formula	space group	case	method	remark	mean electron mass [electron masses]
Mn2Ag2MgO6	R-3	-	r²SCAN	-	1.37
F	R-3m	-	HSE06+D3	doubtful: two programs disagree under rVV10	1.62
SnHf4S9Se	P3m1	-	vdW-DF	-	0.57
MgBe4Te5	I-4m2	in the unit cell of Be4CdTe5	r²SCAN	doubtful	0.37
W2Mo2SSe7	P3m1	+0.5% biaxial strain in the (0001) plane	PBEsol	-	0.67
chalcopyrite AgAlS2	I-42d	+4.5% shear strain between [110] and [001]	r²SCAN	-	0.24
Ga3B2As4Sb	Cm	-	r²SCAN	doubtful	0.30
RbY2TlSe4	P-6m2	+2% biaxial strain in the (11-20) plane, other dimensions held	SG4	doubtful	0.67
BiNa2LaS4	P-1	-	PBEsol	-	0.90
SnGe2Si3N8	Cc	-	HSE06	-	0.36
C3H6Cl6Si3	P-1	at 1 GPa	rVV10	doubtful	2.96
2H-GaS	-	-	HSE06+D3	-	0.49
HgWO4	I41/a	-	HSE06	-	0.58
MoHgO4	P2/c	-	r²SCAN	-	0.92
Al4Ga3InN8	P3m1	uniaxially strained by +1.5% along [0001]	PBEsol	-	0.27
Cd3MgS2TeSe	Pm	-	LDA	-	0.11
HfSn2S6	C2/m	-	r2SCAN+D3(BJ)	-	0.77
wolframite InTaO4	P2/c	+1% biaxial strain in the (010) plane	mBJ	-	1.22
PtO2	-	free-standing 2D crystal	r²SCAN	-	1.44
SO3	P-421c	at 1 GPa	PBEsol+D3	-	1.16
ScInAlN3	P3m1	-	LAK	-	0.33
CO2	Pbcn	at 3 GPa	r2SCAN+D3(BJ)-ATM	-	0.75
ReRb2CsO4	I-4	-	r2SCAN-L	doubtful	3.12
In2Pd4Ti3ZrSb2	C2	-	PBEsol	doubtful	1.04